Computed values

scalar-relativistic r²SCAN run on an isolated pair of neutral Mg and Sb atoms, lowest electronic state found, the interaction energy over the bare nuclei's repulsion (remark: not checked against measurements) finished: screening function (1.2 Å apart) = 0.00631, screening function (1.3 Å apart) = 0.00472, screening function (1.4 Å apart) = 0.00358, screening function (1.5 Å apart) = 0.00274, screening function (1.6 Å apart) = 0.00206, screening function (1.8 Å apart) = 0.00107
scalar-relativistic r²SCAN run on isolated neutral C–Si atom pair, pair potential normalized to the Coulomb repulsion of the bare nuclei, lowest electronic state obtained (remark: not checked against measurements) finished: screening function (0.7 Å apart) = 0.0497, screening function (0.8 Å apart) = 0.0363, screening function (0.9 Å apart) = 0.0259, screening function (1 Å apart) = 0.0172, screening function (1.1 Å apart) = 0.0101, screening function (1.2 Å apart) = 0.00455
scalar-relativistic r²SCAN run on Ar–Ar pair (neutral atoms, isolated), pair potential normalized to the Coulomb repulsion of the bare nuclei, lowest electronic state obtained (remark: this method missed its lab check on noble gases' repulsion below 80 eV) finished: screening function (0.15 Å apart) = 0.363, screening function (0.2 Å apart) = 0.278, screening function (0.25 Å apart) = 0.222, screening function (0.3 Å apart) = 0.184, screening function (0.35 Å apart) = 0.148, screening function (0.4 Å apart) = 0.120
scalar-relativistic r²SCAN run on isolated neutral Ar–Sn atom pair, pair potential normalized to the Coulomb repulsion of the bare nuclei, lowest electronic state obtained (remark: not checked against measurements) finished: screening function (2 Å apart) = 0.000533, screening function (2.2 Å apart) = 0.000263, screening function (2.4 Å apart) = 0.000120, screening function (2.6 Å apart) = 4.65e-05, screening function (2.8 Å apart) = 1e-05, screening function (3 Å apart) = -6.29e-06
scalar-relativistic r²SCAN run on isolated neutral C–P atom pair, pair potential normalized to the Coulomb repulsion of the bare nuclei, lowest electronic state obtained (remark: not checked against measurements) finished: screening function (0.7 Å apart) = 0.0519, screening function (0.8 Å apart) = 0.0380, screening function (0.9 Å apart) = 0.0252, screening function (1 Å apart) = 0.0146, screening function (1.1 Å apart) = 0.00662, screening function (1.2 Å apart) = 0.00101
scalar-relativistic r²SCAN run on isolated neutral K–Sb atom pair, pair potential normalized to the Coulomb repulsion of the bare nuclei, lowest electronic state obtained (remark: not checked against measurements) finished: screening function (0.6 Å apart) = 0.0433, screening function (0.7 Å apart) = 0.0299, screening function (0.8 Å apart) = 0.0214, screening function (0.9 Å apart) = 0.0159, screening function (1 Å apart) = 0.0120, screening function (1.1 Å apart) = 0.00911
scalar-relativistic r²SCAN run on isolated neutral Nb–Cs atom pair, pair potential normalized to the Coulomb repulsion of the bare nuclei, lowest electronic state obtained (remark: not checked against measurements) finished: screening function (2.4 Å apart) = 8.04e-06, screening function (2.6 Å apart) = -5.07e-05, screening function (2.8 Å apart) = -8.09e-05
scalar-relativistic r²SCAN run on an isolated pair of neutral Ru atoms, lowest electronic state found, the interaction energy over the bare nuclei's repulsion (remark: not checked against measurements) finished: screening function (0.3 Å apart) = 0.122, screening function (0.35 Å apart) = 0.0979, screening function (0.4 Å apart) = 0.0774, screening function (0.45 Å apart) = 0.0615, screening function (0.5 Å apart) = 0.0499, screening function (0.6 Å apart) = 0.0341
scalar-relativistic r²SCAN run on isolated neutral Rb–Tc atom pair, pair potential normalized to the Coulomb repulsion of the bare nuclei, lowest electronic state obtained (remark: not checked against measurements; r2SCAN's free Tc atom has a configuration that isn't the lowest in CCSD(T)) finished: screening function (1 Å apart) = 0.00852, screening function (1.1 Å apart) = 0.00598, screening function (1.2 Å apart) = 0.00421, screening function (1.3 Å apart) = 0.00299, screening function (1.4 Å apart) = 0.00213, screening function (1.5 Å apart) = 0.00149
scalar-relativistic r²SCAN run on isolated neutral Be–Sn atom pair, pair potential normalized to the Coulomb repulsion of the bare nuclei, lowest electronic state obtained (remark: not checked against measurements) finished: screening function (0.4 Å apart) = 0.113, screening function (0.45 Å apart) = 0.0939, screening function (0.5 Å apart) = 0.0796, screening function (0.6 Å apart) = 0.0572, screening function (0.7 Å apart) = 0.0401, screening function (0.8 Å apart) = 0.0282
scalar-relativistic r²SCAN run on isolated neutral Mg–Sr atom pair, pair potential normalized to the Coulomb repulsion of the bare nuclei, lowest electronic state obtained (remark: not checked against measurements) finished: screening function (1.8 Å apart) = 0.00211, screening function (2 Å apart) = 0.00147, screening function (2.2 Å apart) = 0.00108, screening function (2.4 Å apart) = 0.000777, screening function (2.6 Å apart) = 0.000524, screening function (2.8 Å apart) = 0.000360
scalar-relativistic r²SCAN run on isolated neutral Ca–Sc atom pair, pair potential normalized to the Coulomb repulsion of the bare nuclei, lowest electronic state obtained (remark: not checked against measurements) finished: screening function (1.8 Å apart) = 0.00109, screening function (2 Å apart) = 0.000557, screening function (2.2 Å apart) = 0.000250, screening function (2.4 Å apart) = 7.44e-05, screening function (2.6 Å apart) = -0.000133, screening function (2.8 Å apart) = -0.000266
scalar-relativistic r²SCAN run on Sc–Sc pair (neutral atoms, isolated), pair potential normalized to the Coulomb repulsion of the bare nuclei, lowest electronic state obtained (remark: not checked against measurements) finished: screening function (0.5 Å apart) = 0.0712, screening function (0.6 Å apart) = 0.0505, screening function (0.7 Å apart) = 0.0350, screening function (0.8 Å apart) = 0.0236, screening function (0.9 Å apart) = 0.0167, screening function (1 Å apart) = 0.0123
scalar-relativistic r²SCAN run on an isolated pair of neutral Cd and Pt atoms, lowest electronic state found, the interaction energy over the bare nuclei's repulsion (remark: not checked against measurements; lacks spin-orbit coupling, which matters here) finished: screening function (1.1 Å apart) = 0.00385, screening function (1.2 Å apart) = 0.00272, screening function (1.3 Å apart) = 0.00190, screening function (1.4 Å apart) = 0.00132, screening function (1.5 Å apart) = 0.000901, screening function (1.6 Å apart) = 0.000599
scalar-relativistic r²SCAN run on isolated neutral N–Ne atom pair, pair potential normalized to the Coulomb repulsion of the bare nuclei, lowest electronic state obtained (remark: not checked against measurements) finished: screening function (0.07 Å apart) = 0.637, screening function (0.1 Å apart) = 0.542, screening function (0.125 Å apart) = 0.476, screening function (0.15 Å apart) = 0.419, screening function (0.2 Å apart) = 0.334, screening function (0.25 Å apart) = 0.276
scalar-relativistic r²SCAN run on isolated neutral Ge–Xe atom pair, pair potential normalized to the Coulomb repulsion of the bare nuclei, lowest electronic state obtained (remark: not checked against measurements) finished: screening function (1.3 Å apart) = 0.00327, screening function (1.4 Å apart) = 0.00244, screening function (1.5 Å apart) = 0.00182, screening function (1.6 Å apart) = 0.00135, screening function (1.8 Å apart) = 0.000718, screening function (2 Å apart) = 0.000365
scalar-relativistic r²SCAN run on an isolated pair of neutral Al and Ni atoms, lowest electronic state found, the interaction energy over the bare nuclei's repulsion (remark: not checked against measurements) finished: screening function (1.8 Å apart) = -0.000457, screening function (2 Å apart) = -0.000771
scalar-relativistic r²SCAN run on an isolated pair of neutral K and Sc atoms, lowest electronic state found, the interaction energy over the bare nuclei's repulsion (remark: not checked against measurements) finished: screening function (1.8 Å apart) = 0.00160, screening function (2 Å apart) = 0.000869, screening function (2.2 Å apart) = 0.000460, screening function (2.4 Å apart) = 0.000207, screening function (2.6 Å apart) = 3.14e-05, screening function (2.8 Å apart) = -9.13e-05
scalar-relativistic r²SCAN run on an isolated pair of neutral Mo and Lu atoms, lowest electronic state found, the interaction energy over the bare nuclei's repulsion (remark: not checked against measurements) finished: screening function (0.8 Å apart) = 0.0109, screening function (0.9 Å apart) = 0.00728, screening function (1 Å apart) = 0.00484, screening function (1.1 Å apart) = 0.00323, screening function (1.2 Å apart) = 0.00216, screening function (1.3 Å apart) = 0.00144
scalar-relativistic r²SCAN run on P–P pair (neutral atoms, isolated), pair potential normalized to the Coulomb repulsion of the bare nuclei, lowest electronic state obtained (remark: not checked against measurements) finished: screening function (0.9 Å apart) = 0.0255, screening function (1 Å apart) = 0.0190, screening function (1.1 Å apart) = 0.0135, screening function (1.2 Å apart) = 0.00888, screening function (1.3 Å apart) = 0.00512, screening function (1.4 Å apart) = 0.00227
scalar-relativistic r²SCAN run on an isolated pair of neutral Rh and Hg atoms, lowest electronic state found, the interaction energy over the bare nuclei's repulsion (remark: not checked against measurements) finished: screening function (2.6 Å apart) = -2.65e-05
scalar-relativistic r²SCAN run on isolated neutral Ne–In atom pair, pair potential normalized to the Coulomb repulsion of the bare nuclei, lowest electronic state obtained (remark: not checked against measurements) finished: screening function (0.5 Å apart) = 0.0690, screening function (0.6 Å apart) = 0.0467, screening function (0.7 Å apart) = 0.0327, screening function (0.8 Å apart) = 0.0236, screening function (0.9 Å apart) = 0.0173, screening function (1 Å apart) = 0.0125
scalar-relativistic r²SCAN run on isolated neutral Mn–Lu atom pair, pair potential normalized to the Coulomb repulsion of the bare nuclei, lowest electronic state obtained (remark: not checked against measurements) finished: screening function (0.7 Å apart) = 0.0175, screening function (0.8 Å apart) = 0.0111, screening function (0.9 Å apart) = 0.00708, screening function (1 Å apart) = 0.00459, screening function (1.1 Å apart) = 0.00300, screening function (1.2 Å apart) = 0.00195
scalar-relativistic r²SCAN run on isolated neutral Sn–Pb atom pair, pair potential normalized to the Coulomb repulsion of the bare nuclei, lowest electronic state obtained (remark: not checked against measurements) finished: screening function (0.4 Å apart) = 0.0601, screening function (0.45 Å apart) = 0.0475, screening function (0.5 Å apart) = 0.0383, screening function (0.6 Å apart) = 0.0260, screening function (0.7 Å apart) = 0.0176, screening function (0.8 Å apart) = 0.0121
scalar-relativistic r²SCAN run on an isolated pair of neutral Cu and Ag atoms, lowest electronic state found, the interaction energy over the bare nuclei's repulsion (remark: not checked against measurements) finished: screening function (0.7 Å apart) = 0.0217, screening function (0.8 Å apart) = 0.0149, screening function (0.9 Å apart) = 0.0104, screening function (1 Å apart) = 0.00735, screening function (1.1 Å apart) = 0.00514, screening function (1.2 Å apart) = 0.00354
scalar-relativistic r²SCAN run on isolated neutral Na–Sn atom pair, pair potential normalized to the Coulomb repulsion of the bare nuclei, lowest electronic state obtained (remark: not checked against measurements) finished: screening function (2 Å apart) = 0.000353, screening function (2.2 Å apart) = -1.07e-05, screening function (2.4 Å apart) = -0.000248
scalar-relativistic r²SCAN run on an isolated pair of neutral Cr and Rb atoms, lowest electronic state found, the interaction energy over the bare nuclei's repulsion (remark: not checked against measurements) finished: screening function (1.2 Å apart) = 0.00499, screening function (1.3 Å apart) = 0.00365, screening function (1.4 Å apart) = 0.00267, screening function (1.5 Å apart) = 0.00197, screening function (1.6 Å apart) = 0.00143, screening function (1.8 Å apart) = 0.000763
scalar-relativistic r²SCAN run on isolated neutral Fe–Os atom pair, pair potential normalized to the Coulomb repulsion of the bare nuclei, lowest electronic state obtained (remark: not checked against measurements) finished: screening function (0.7 Å apart) = 0.0174, screening function (0.8 Å apart) = 0.0111, screening function (0.9 Å apart) = 0.00713
scalar-relativistic r²SCAN run on isolated neutral H–Pd atom pair, pair potential normalized to the Coulomb repulsion of the bare nuclei, lowest electronic state obtained (remark: not checked against measurements) finished: screening function (0.6 Å apart) = 0.0503, screening function (0.7 Å apart) = 0.0316, screening function (0.8 Å apart) = 0.0192, screening function (0.9 Å apart) = 0.0107, screening function (1 Å apart) = 0.00477, screening function (1.1 Å apart) = 0.000600
scalar-relativistic r²SCAN run on isolated neutral O–V atom pair, pair potential normalized to the Coulomb repulsion of the bare nuclei, lowest electronic state obtained (remark: not checked against measurements; r2SCAN's free V atom has a configuration that isn't the lowest in CCSD(T)) finished: screening function (1.3 Å apart) = -0.00174, screening function (1.4 Å apart) = -0.00297
scalar-relativistic r²SCAN run on isolated neutral K–Pb atom pair, pair potential normalized to the Coulomb repulsion of the bare nuclei, lowest electronic state obtained (remark: not checked against measurements; lacks spin-orbit coupling, which matters here) finished: screening function (2.8 Å apart) = -0.000134
scalar-relativistic r²SCAN run on an isolated pair of neutral Ga and Bi atoms, lowest electronic state found, the interaction energy over the bare nuclei's repulsion (remark: not checked against measurements) finished: screening function (0.35 Å apart) = 0.0843, screening function (0.4 Å apart) = 0.0665, screening function (0.45 Å apart) = 0.0530, screening function (0.5 Å apart) = 0.0421, screening function (0.6 Å apart) = 0.0268, screening function (0.7 Å apart) = 0.0179